Calculated properties

Zn$_{3}$(VO)$_{2}$(PO$_{4}$)$_{4}$ (space group Fmm2); r2SCAN meta-GGA; average Bader volume of Zn: 10.4 Å³; average Bader volume of V: 7.0 Å³; average Bader volume of P: 2.8 Å³; average Bader volume of O: 16.1 Å³